Q: What does GGA-PBEsol give for tetragonal Al3As2Sb in I-4m2, No. 119?
A: The hole mass (harmonic mean over directions) is 0.207 m_e, the shear modulus (Hill average) is 34.93 GPa, the Young's modulus (Hill average) is 88.86 GPa, the elastic constant C11 is 119.0 GPa and the elastic constant C12 is 27.54 GPa.

Task: estimate the GGA-PBE result for zincblende GaN.
Answer: hole mass (harmonic mean over directions) 0.361 m_e
As measured, GaN (zincblende, wurtzite) has a hole mass of 0.6 m_e (300 K).

Q: What does GGA-PBEsol give for cubic ordered Ga0.75Al0.25P in P-43m, No. 215 (on the lattice of Ga3AlAs4)?
A: The hole mass (harmonic mean over directions) is 0.183 m_e.

Task: estimate the LDA result for tetragonal ordered Sc0.5Al0.5N in P-4m2, No. 115 (on the lattice of GaAlN2).
Answer: hole mass (harmonic mean over directions) 1.551 m_e

Q: What does PBE+D3(BJ) give for wurtzite CdSe in P63mc (-2% biaxial strain in the (0001) plane)?
A: The hole mass (harmonic mean over directions) is 0.174 m_e, the energy relative to the unstrained cell is 5.765 meV/atom and the mean in-plane stress, positive in tension is -1.623 GPa.
When unstrained CdSe (P63mc) is measured, the hole mass is 0.6 m_e.

Q: What does GGA-PBEsol give for cubic ordered AlAs0.25P0.75 in P-43m, No. 215?
A: The hole mass (harmonic mean over directions) is 0.321 m_e, the shear modulus (Hill average) is 44.12 GPa, the Young's modulus (Hill average) is 112.5 GPa, the highest zone-centre vibration of the computed cell is 423.2 cm⁻¹, the energy of mixing from AlP and AlAs in the F-43m structure is 5.259 meV/atom and the Poisson's ratio (Hill average) is 0.275.

Task: estimate the WC result for cubic ZnTe in F-43m, No. 216 (+1% biaxial strain in the (001) plane, other dimensions held).
Answer: hole mass (harmonic mean over directions) 0.172 m_e
As measured, unstrained ZnTe (zinc blende, F-43m) has a hole mass of 0.6 m_e (single value).

Q: What does r²SCAN give for fluorite CdF2 in Fm-3m, No. 225?
A: The hole mass (harmonic mean over directions) is 2.721 m_e.

Q: What does GGA-PBEsol give for zincblende BN (+2.4% uniaxial strain along [110])?
A: The hole mass (harmonic mean over directions) is 0.548 m_e, the energy relative to the unstrained cell is 8.521 meV/atom and the uniaxial stress, positive in tension is 20.15 GPa.

Q: What does GGA-PBEsol give for tetragonal B2NP in I-42d, No. 122 (+0.5% biaxial strain in the (110) plane)?
A: The hole mass (harmonic mean over directions) is 0.653 m_e, the shear modulus (Hill average) is 221.8 GPa, the Young's modulus (Hill average) is 506.0 GPa, the energy relative to the unstrained cell is 0.784 meV/atom and the mean in-plane stress, positive in tension is 3.042 GPa.

Task: estimate the GLLB-SC result for tetragonal AlGa2InAs4 in P-4m2, No. 115.
Answer: hole mass (harmonic mean over directions) 0.132 m_e

Task: estimate the PBE+D3(BJ) result for hexagonal La2O2S (+0.8% biaxial strain in the (0001) plane).
Answer: hole mass (harmonic mean over directions) 1.792 m_e, energy relative to the unstrained cell 1.406 meV/atom and mean in-plane stress, positive in tension 1.369 GPa

Q: What does LDA give for BeCl2 in P3121 (remark: doubtful)?
A: The hole mass (harmonic mean over directions) is 4.283 m_e.

Task: estimate the rev-vdW-DF2 result for zincblende ZnS in F-43m, No. 216 (+1.6% biaxial strain in the (001) plane).
Answer: hole mass (harmonic mean over directions) 0.349 m_e, energy relative to the unstrained cell 2.551 meV/atom and mean in-plane stress, positive in tension 1.317 GPa
In experiments on unstrained ZnS (zincblende, F-43m), the hole mass is 0.59 m_e (300 K).

Task: estimate the mBJ result for T2-Al2MgC2 (+1% uniaxial strain along [11-20]) (remark: doubtful).
Answer: hole mass (harmonic mean over directions) 0.656 m_e

Task: estimate the GGA-PBEsol result for rock-salt NaCl in Fm-3m.
Answer: hole mass (harmonic mean over directions) 1.253 m_e, shear modulus (Hill average) 15.22 GPa, Young's modulus (Hill average) 38.16 GPa, elastic constant C11 54.88 GPa and elastic constant C12 11.31 GPa
As measured, NaCl (Fm-3m) has a shear modulus of 15.3 GPa (halite), a Young's modulus of 38 GPa (polycrystal, 298 K), a C11 of 49 GPa (rock salt) and a C12 of 12.88 GPa (NaCl type, single crystal, 300 K).

Q: What does GGA-PBEsol give for trigonal AlGa2N3 in P3m1, No. 156 (+3% biaxial strain in the (0001) plane)?
A: The hole mass (harmonic mean over directions) is 0.451 m_e, the shear modulus (Hill average) is 106.1 GPa, the Young's modulus (Hill average) is 259.4 GPa, the elastic constant C11 is 317.6 GPa and the elastic constant C12 is 75.68 GPa.

Task: estimate the optB88-vdW result for cubic PbCl2 in Fm-3m, No. 225 (on the lattice of BaCl2) (remark: doubtful).
Answer: hole mass (harmonic mean over directions) 1.753 m_e

Task: estimate the GLLB-SC result for trigonal Mg2CaSb2 in P-3m1, No. 164 (at 1 GPa).
Answer: hole mass (harmonic mean over directions) 0.264 m_e

Task: estimate the GLLB-SC result for rhombohedral CaCN2 in R-3m, No. 166.
Answer: hole mass (harmonic mean over directions) 0.994 m_e

Task: estimate the vdW-DF-C09 result for rhombohedral ordered Sc0.5In0.5N in R3m, No. 160.
Answer: hole mass (harmonic mean over directions) 0.908 m_e

Task: estimate the GLLB-SC result for cubic BaF2 in Fm-3m, No. 225 (on the lattice of PbF2) (remark: doubtful).
Answer: hole mass (harmonic mean over directions) 3.488 m_e

Task: estimate the r²SCAN result for zincblende SiC.
Answer: hole mass (harmonic mean over directions) 0.476 m_e
When it is measured, the hole mass is 0.45 m_e (3C).

Task: estimate the GGA-PBEsol result for cubic ordered Cs0.75K0.25H in Pm-3m, No. 221.
Answer: hole mass (harmonic mean over directions) 0.560 m_e, shear modulus (Hill average) 7.95 GPa, Young's modulus (Hill average) 19.25 GPa, highest zone-centre vibration of the computed cell 551.4 cm⁻¹, Poisson's ratio (Hill average) 0.210 and longitudinal speed of sound in a polycrystal 2.621 km/s

Q: What does GGA-PBE give for wurtzite ZnO (at 8 GPa)?
A: The hole mass (harmonic mean over directions) is 0.441 m_e.
Measurements on ZnO (wurtzite, P63mc) at ambient pressure find a hole mass of 0.59 m_e.

Q: What does GGA-PBEsol give for CdZnSe2 in P-4m2?
A: The hole mass (harmonic mean over directions) is 0.167 m_e, the shear modulus (Hill average) is 20.69 GPa, the Young's modulus (Hill average) is 55.53 GPa, the elastic constant C11 is 91.34 GPa and the elastic constant C12 is 32.01 GPa.

Q: What does GGA-PBEsol give for trigonal TiSiC2 in P3m1, No. 156?
A: The hole mass (harmonic mean over directions) is 0.324 m_e, the shear modulus (Hill average) is 77.68 GPa, the Young's modulus (Hill average) is 203.7 GPa, the elastic constant C11 is 347.6 GPa and the elastic constant C12 is 133.4 GPa.

Task: estimate the GGA-PBEsol result for tetragonal Al2GaN3 in I4/mmm, No. 139 (-0.75% biaxial strain in the (100) plane).
Answer: hole mass (harmonic mean over directions) 0.720 m_e, shear modulus (Hill average) 203.9 GPa, Young's modulus (Hill average) 487.6 GPa, energy relative to the unstrained cell 2.145 meV/atom and mean in-plane stress, positive in tension -4.867 GPa

Task: estimate the RPBE result for B2AsSb in R3m (+0.75% uniaxial strain along [0001]).
Answer: hole mass (harmonic mean over directions) 0.218 m_e, energy relative to the unstrained cell 0.713 meV/atom and uniaxial stress, positive in tension 1.874 GPa

Task: estimate the GGA-PBEsol result for zinc-blende BP in F-43m (at 2 GPa).
Answer: hole mass (harmonic mean over directions) 0.277 m_e

Task: estimate the GGA-PBE result for cooperite (PtS) (remark: doubtful).
Answer: hole mass (harmonic mean over directions) 0.433 m_e

Task: estimate the GGA-PBEsol result for cubic VInBa2O6 in Fm-3m, No. 225.
Answer: hole mass (harmonic mean over directions) 1.226 m_e